Computed values

BaI2·2H2O [No. 15] | DFT-r2SCAN | ⟨V_Bader⟩(Ba): 27.0 Å3 | ⟨V_Bader⟩(O): 17.3 Å3 | ⟨V_Bader⟩(H): 2.5 Å3 | ⟨V_Bader⟩(I): 49.1 Å3
KSb3O4Br2 [Amm2] | DFT-r2SCAN | ⟨V_Bader⟩(K): 17.9 Å3 | ⟨V_Bader⟩(Sb): 19.0 Å3 | ⟨V_Bader⟩(O): 13.7 Å3 | ⟨V_Bader⟩(Br): 33.3 Å3
BaYSi4N7 [No. 186] | DFT-r2SCAN | ⟨V_Bader⟩(Ba): 21.9 Å3 | ⟨V_Bader⟩(Y): 12.1 Å3 | ⟨V_Bader⟩(Si): 3.5 Å3 | ⟨V_Bader⟩(N): 15.6 Å3
Ag7SeS2F2 [No. 44] | DFT-r2SCAN | ⟨V_Bader⟩(Ag): 20.5 Å3 | ⟨V_Bader⟩(Se): 26.4 Å3 | ⟨V_Bader⟩(S): 21.7 Å3 | ⟨V_Bader⟩(F): 13.6 Å3
aluminum(III) oxide (Al2O3) [No. 163] | DFT-r2SCAN | ⟨V_Bader⟩(Al): 3.2 Å3 | ⟨V_Bader⟩(O): 12.8 Å3
AcFeCoB2 [I-4m2] | DFT-r2SCAN | ⟨V_Bader⟩(Ac): 23.7 Å3 | ⟨V_Bader⟩(Fe): 11.7 Å3 | ⟨V_Bader⟩(Co): 11.9 Å3 | ⟨V_Bader⟩(B): 12.1 Å3
C14H14O3S [No. 2] | r²SCAN+rVV10 | ⟨V_Bader⟩(C): 9.8 Å3 | ⟨V_Bader⟩(H): 6.3 Å3 | ⟨V_Bader⟩(O): 18.2 Å3 | ⟨V_Bader⟩(S): 6.8 Å3
barium indium oxide (Ba2In2O5) [No. 121] | DFT-r2SCAN | ⟨V_Bader⟩(Ba): 25.1 Å3 | ⟨V_Bader⟩(In): 13.9 Å3 | ⟨V_Bader⟩(O): 15.7 Å3
AgNi2GaF8 [No. 65] | r²SCAN+U | ⟨V_Bader⟩(Ag): 17.7 Å3 | ⟨V_Bader⟩(Ni): 9.5 Å3 | ⟨V_Bader⟩(Ga): 6.6 Å3 | ⟨V_Bader⟩(F): 13.0 Å3
(C6H10N2)Cl2 [No. 2] | r²SCAN+rVV10 | ⟨V_Bader⟩(C): 10.4 Å3 | ⟨V_Bader⟩(H): 3.8 Å3 | ⟨V_Bader⟩(N): 12.7 Å3 | ⟨V_Bader⟩(Cl): 32.2 Å3
CsMnSn3O8 [No. 1] | r²SCAN+U | ⟨V_Bader⟩(Cs): 28.9 Å3 | ⟨V_Bader⟩(Mn): 8.3 Å3 | ⟨V_Bader⟩(Sn): 10.3 Å3 | ⟨V_Bader⟩(O): 13.7 Å3
Zr5Ru4In [No. 123] | DFT-r2SCAN | ⟨V_Bader⟩(Zr): 14.1 Å3 | ⟨V_Bader⟩(Ru): 21.7 Å3 | ⟨V_Bader⟩(In): 26.1 Å3
C2H8CdN4O8Re2S2 [No. 2] | r²SCAN+rVV10 | ⟨V_Bader⟩(Cd): 15.7 Å3 | ⟨V_Bader⟩(Re): 11.7 Å3 | ⟨V_Bader⟩(C): 6.2 Å3 | ⟨V_Bader⟩(O): 17.2 Å3 | ⟨V_Bader⟩(N): 15.2 Å3 | ⟨V_Bader⟩(H): 2.8 Å3
CoRh5Ga6 [No. 71] | DFT-r2SCAN | ⟨V_Bader⟩(Co): 12.1 Å3 | ⟨V_Bader⟩(Rh): 16.3 Å3 | ⟨V_Bader⟩(Ga): 11.0 Å3
Ca3LuTi4O12 [No. 6] | r²SCAN+U | ⟨V_Bader⟩(Ca): 11.2 Å3 | ⟨V_Bader⟩(Lu): 11.7 Å3 | ⟨V_Bader⟩(Ti): 6.9 Å3 | ⟨V_Bader⟩(O): 12.5 Å3
C5H4N2O5Pb [P21/c] | r²SCAN+rVV10 | ⟨V_Bader⟩(Pb): 21.6 Å3 | ⟨V_Bader⟩(C): 6.8 Å3 | ⟨V_Bader⟩(O): 16.3 Å3 | ⟨V_Bader⟩(N): 13.8 Å3 | ⟨V_Bader⟩(H): 2.9 Å3
K3Fe2Br8 [No. 2] | r²SCAN+U+rVV10 | ⟨V_Bader⟩(K): 23.2 Å3 | ⟨V_Bader⟩(Fe): 13.1 Å3 | ⟨V_Bader⟩(Br): 41.6 Å3
CaAu4Ga4 [P42/nmc] | DFT-r2SCAN | ⟨V_Bader⟩(Ca): 15.6 Å3 | ⟨V_Bader⟩(Au): 25.0 Å3 | ⟨V_Bader⟩(Ga): 15.3 Å3
Sr2(O2)F2 [C2/m] | DFT-r2SCAN | ⟨V_Bader⟩(Sr): 16.7 Å3 | ⟨V_Bader⟩(O): 13.4 Å3 | ⟨V_Bader⟩(F): 16.3 Å3
HfTiSi2As2 [P4mm] | DFT-r2SCAN | ⟨V_Bader⟩(Hf): 13.2 Å3 | ⟨V_Bader⟩(Ti): 9.9 Å3 | ⟨V_Bader⟩(Si): 17.1 Å3 | ⟨V_Bader⟩(As): 21.4 Å3
Sr2Cu3InGe4 [No. 115] | DFT-r2SCAN | ⟨V_Bader⟩(Sr): 18.3 Å3 | ⟨V_Bader⟩(Cu): 16.4 Å3 | ⟨V_Bader⟩(In): 21.2 Å3 | ⟨V_Bader⟩(Ge): 22.6 Å3
TaVAl [No. 38] | DFT-r2SCAN | ⟨V_Bader⟩(Ta): 18.5 Å3 | ⟨V_Bader⟩(V): 13.4 Å3 | ⟨V_Bader⟩(Al): 13.7 Å3
AlSbI6 [No. 12] | r²SCAN+rVV10 | ⟨V_Bader⟩(Al): 6.9 Å3 | ⟨V_Bader⟩(Sb): 25.0 Å3 | ⟨V_Bader⟩(I): 50.7 Å3
LiNi4Al3 [P4/mmm] | DFT-r2SCAN | ⟨V_Bader⟩(Li): 2.9 Å3 | ⟨V_Bader⟩(Ni): 18.0 Å3 | ⟨V_Bader⟩(Al): 5.7 Å3
Hf2AuSi2 [No. 127] | DFT-r2SCAN | ⟨V_Bader⟩(Hf): 14.0 Å3 | ⟨V_Bader⟩(Au): 22.5 Å3 | ⟨V_Bader⟩(Si): 16.9 Å3
Rb2AuNpO6 [No. 139] | DFT-r2SCAN | ⟨V_Bader⟩(Rb): 23.8 Å3 | ⟨V_Bader⟩(Au): 18.1 Å3 | ⟨V_Bader⟩(Np): 13.1 Å3 | ⟨V_Bader⟩(O): 14.4 Å3
Ta2FeCo9 [P4/mmm] | DFT-r2SCAN | ⟨V_Bader⟩(Ta): 12.4 Å3 | ⟨V_Bader⟩(Fe): 10.5 Å3 | ⟨V_Bader⟩(Co): 11.6 Å3
Ba3NiSn4 [No. 59] | DFT-r2SCAN | ⟨V_Bader⟩(Ba): 30.9 Å3 | ⟨V_Bader⟩(Ni): 19.8 Å3 | ⟨V_Bader⟩(Sn): 37.9 Å3
LaCu4AsP2 [No. 129] | DFT-r2SCAN | ⟨V_Bader⟩(La): 19.9 Å3 | ⟨V_Bader⟩(Cu): 12.8 Å3 | ⟨V_Bader⟩(As): 19.3 Å3 | ⟨V_Bader⟩(P): 18.6 Å3
BaCaLa2Co [No. 123] | DFT-r2SCAN | ⟨V_Bader⟩(Ba): 41.2 Å3 | ⟨V_Bader⟩(Ca): 19.9 Å3 | ⟨V_Bader⟩(La): 41.4 Å3 | ⟨V_Bader⟩(Co): 37.1 Å3
C18H14I2N2O2 [No. 2] | r²SCAN+rVV10 | ⟨V_Bader⟩(C): 10.6 Å3 | ⟨V_Bader⟩(H): 5.6 Å3 | ⟨V_Bader⟩(O): 16.9 Å3 | ⟨V_Bader⟩(N): 15.5 Å3 | ⟨V_Bader⟩(I): 44.1 Å3
C6H7N5O4S [No. 2] | r²SCAN+rVV10 | ⟨V_Bader⟩(C): 9.5 Å3 | ⟨V_Bader⟩(H): 3.9 Å3 | ⟨V_Bader⟩(O): 17.0 Å3 | ⟨V_Bader⟩(N): 13.3 Å3 | ⟨V_Bader⟩(S): 3.6 Å3